Simulation summary

tetragonal Ga2Pt2Gd [P4/nmm]; PBE+U; maximum local spin moment 6.920 μ_B